Calculations on LiNaO [P4/nmm] with DFT-PBEsol yield a CBM effective mass of 0.49 mₑ.